Simulation summary

crystal & case & functional & remark & oxygen-17 quadrupolar coupling C_Q [MHz] & quadrupole asymmetry parameter η \\
\hline
InGaZnO$_{4}$ in a low-density amorphous state at 5.53 g/cm³ & O atom (of a hydroxyl; neighbours Zn at 2.09 Å (which has 4 O), Ga at 2.11 Å (5 O), In at 2.15 Å (5 O); H at 0.993 Å; 0.99 Å from the defect) at interstitial H (charge +1; as a hydroxyl; nearest metals Zn at 2.5 Å, In at 2.6 Å, Zn at 2.6 Å, Ga at 2.7 Å and Zn at 2.9 Å) & HSE06 on r2SCAN geometries & such values missed their lab check; a learned potential made the glass; the structure isn't a minimum in HSE06; includes a lasting rearrangement of the glass; the sign means little, as η is near 1 & 4.64 & 0.78 \\